DFT results

1. gaseous Al(CF3)Cl⁺, singlet, rearranged, cation of: chloro(trifluoromethyl)aluminium: ωB97X-D3(BJ) zero-point vibrational energy (ZPVE) 0.414 eV, lowest normal-mode frequency (harmonic) 23 cm⁻¹, harmonic wavenumber of the highest-frequency mode 1461 cm⁻¹
2. AlCp adsorbed on Al-terminated Al3Ti(110): detailed balance with unit sticking on r2SCAN+rVV10//rev-vdW-DF2 (remark: the same calculation in rev-vdW-DF2 missed its lab check on binding energies) lg(k$_{des}$/s⁻¹) at T = 200 °C -7.8, lg(k$_{des}$/s⁻¹) at T = 300 °C -3.7, lg(k$_{des}$/s⁻¹) at T = 400 °C -0.8
3. gas-phase dissociative electron attachment e⁻ + Ga(allyl)Me2 → Ga(allyl)Me⁻ + CH3: B2GP-PLYP-D3(BJ)//ωB97X-D3(BJ) (remark: not checked against measurements) thermodynamic threshold energy at 0 K 1.86 eV
4. amorphous InGaZnO4 (cooled at 270 K/ps), O atom (bonded to 1 In, 1 Ga and 2 Zn at 1.94 to 2.25 Å), defect-free, quenched sample 2: HSE06 on r2SCAN geometries (remark: such values missed their lab check; a learned potential made the glass) nuclear quadrupole coupling constant C_Q of ¹⁷O 3.28 MHz
5. the reaction Al(CH3)Cl2* → Al(CH3)Cl* + Cl* on Al/Co-terminated CoAl(110): harmonic transition-state theory on rev-vdW-DF2 (remark: this method missed its lab check on barriers; the saddle is mainly another motion than the bond's breaking) log10(k$_f$/s⁻¹) at 200 °C 12.2, log10(k$_f$/s⁻¹) at 300 °C 12.2, log10(k$_f$/s⁻¹) at 400 °C 12.2, log10 of the reverse reaction rate per site in s⁻¹ at unit coverages and 300 °C 8.4, log₁₀ of the surface reaction probability per collision from the gas phase at 300 °C 0.0
6. hexafluorobutadiene adsorbed on α-cristobalite SiO2(101) with 2.4 OSiMe3 and 2.4 OH per nm², coverage 0.61 per nm², reacted: C5H3F6 (with CH3 from the surface, on Si): rev-vdW-DF2//r2SCAN+rVV10 (remark: not checked against measurements; one of several forms of this termination; other products may be lower) ΔE$_{ads}$, reactive, from the gas phase (exothermic < 0) -1.23 eV
7. dimerized (100) surface of Si$_{0.5}$Ge$_{0.5}$ with (2×1) periodicity and one hydrogen atom adsorbed on each dimer atom, N atom (bonded to 3 C; one of 2 alike) of intact adsorbed 1,3-dimethylimidazol-2-ylidene, areal coverage of 0.82 per square nanometer: r2SCAN ΔSCF on r2SCAN+rVV10 geometries (remark: not checked against measurements; one random arrangement of the alloy; at best metastable, as a reacted form is lower; a bond of the surface opens; less sure, as electrons probably drifted into a level that the hole pulls down) core-level N 1s binding-energy shift (relative to N bonded to 3 C in gaseous IMe) 0.72 eV, final-state (screening) part of the N 1s shift (relative to N bonded to 3 C in gaseous IMe) -2.03 eV
8. the gas-phase dissociation GeF4(thf) → GeF4 + THF, thf: tetrahydrofuran: PBE0-D3(BJ)//ωB97X-D3(BJ) (remark: not checked against measurements) BDE at 0 K 0.54 eV
9. non-crystalline In-Ga oxide of metal composition In:Ga = 3:1, O atom (bonded to 4 In; 3.32 Å from the defect) at interstitial H (charge +1; as a hydroxyl; nearest metals In at 2.5 Å, In at 2.6 Å, In at 2.8 Å, In at 2.9 Å and In at 2.9 Å): DFT (r2SCAN) (remark: not checked against measurements; a learned potential made the glass; without the cell's charged background, about 0.2 eV higher per unit of positive charge; with the core hole its sign may differ) initial-state chemical shift of the O 1s binding energy from its mean in the defect-free film -0.09 eV, initial-state O 1s core-level binding energy shift relative to the same atom in the defect-free structure 0.13 eV
10. dissociation of SiIN(C(CH$_3$)(NCH$_3$))(CH$_3$)* into Me-amd* and SiI* on Ni/Si-terminated NiSi(111), Me-amd: N,N'-dimethylacetamidinate: harmonic transition-state theory on RPBE//rev-vdW-DF2 (remark: the surface itself rearranges; a lower path, on which other bonds change too, may exist) log10(k$_f$/s⁻¹) at 200 °C 6.2, log10(k$_f$/s⁻¹) at 300 °C 7.2, log10(k$_f$/s⁻¹) at 400 °C 8.0, log10 of the reverse reaction rate per site in s⁻¹ at unit coverages and 300 °C -0.1
11. hydrogenated amorphous silicon carbonitride (SiCN:H) with 39% H (modelled as Si36N22C28H54), reaction Si-H + NH3 → Si-NH2 + H2 of one molecule with one Si-H bond, at one 1.49 Å bond picked for a low product, with the attacked Si bonded to 1 H, 2 N and 1 C, and the leaving H to 1 Si: rev-vdW-DF2 on r2SCAN+rVV10 geometries (remark: not checked against measurements; the glass is a bond-switching model) energy of the pre-reaction complex relative to the gas-phase molecule and the bare glass -0.24 eV
12. the reaction CCHCHCHCCC* + O* → CCCHCHCCC* + OH* on Mo(110): harmonic transition-state theory on RPBE//rev-vdW-DF2 (remark: the barrier may be far too high, as the path may not begin at the reactant's lowest pose) log10 of the site-normalized forward rate constant in s⁻¹ at unit coverages, 200 °C -6.5, log10 of the site-normalized forward rate constant in s⁻¹ at unit coverages, 300 °C -3.0, log10 of the site-normalized forward rate constant in s⁻¹ at unit coverages, 400 °C -0.6, log10 of the reverse reaction rate per site in s⁻¹ at unit coverages and 300 °C 2.7